Ga4PdRh2Y(11-20) surface (R-3m), 6.3 Å film by PBEsol -> electronic DOS in a window of about ±0.2 eV centered on the Fermi energy 0.562 states/eV per atom
W4TaN5 (Cm), neutral O interstitial, 30-atom cell by PBEsol -> electronic DOS in a window of about ±0.4 eV centered on the Fermi energy 0.395 states/eV per atom